Calculated properties

Compound, Space group, Method, Result
MgOs2O6 (magnesium osmium oxide), No. 136, r²SCAN, bulk modulus B 218 GPa
Al4SiTe4, No. 82, HSEsol, magnetic moment per atom 0.00 μB/atom